Calculated properties

Q: What does r²SCAN give for interstitial Pt (Pt_i) diffusion in C2SiTi3 (P63/mmc, hexagonal)?
A: The net Bader charge of the Pt atom in the transition state is -2.05 e, the μ(Pt) at the transition state is 0 μ_B, the relaxation volume at the saddle point is 14.7 Å^3, the minimum Pt-Si distance at the transition state is 2.26 Å and the minimum Pt-Ti distance at the transition state is 2.48 Å.

Q: What does r²SCAN give for Pt_N in NNb2 (P-31m, trigonal) (most stable of the symmetry-inequivalent sites)?
A: The Pt Bader charge is -1.77 e, the magnetic moment on the Pt atom is 0 μ_B, the V_rel is 19.7 Å^3, the d_min(Pt-Nb) is 2.37 Å and the d_min(Pt-N) is 2.95 Å.

Task: estimate the r²SCAN result for Pt on Ni's site in Ni2Al3 (P-3m1).
Answer: Pt Bader charge -3.80 e, magnetic moment on the Pt atom 0 μ_B, V_rel 7.0 Å^3, d_min(Pt-Al) 2.46 Å and d_min(Pt-Ni) 2.77 Å

Task: estimate the r²SCAN on r²SCAN+rVV10 geometries result for a surface Pt atom (bonded to 9 Pt, and to F of the adsorbate; level with the adsorbate-free surface's top heavy atom; one of 2 alike) beside reacted ClF3 (split into ClF (on Pt) and 2 × F (on Pt)) on bare Pt(111) (coverage 0.94 per nm²) (remark: other products may be lower).
Answer: initial-state Bader charge of Pt (no core hole) 0.25 e, final-state partial charge on Pt from Bader analysis, including the charge of the core hole 0.24 e and range (max − min) of Pt 4f7/2 shifts over like atoms in the initial-state approximation 0.15 eV

Task: estimate the r²SCAN result for Pt_Ir in IrO2 (P42/mnm, tetragonal).
Answer: Pt Bader charge 1.73 e, magnetic moment on the Pt atom 0 μ_B, V_rel 0.8 Å^3 and d_min(Pt-O) 1.98 Å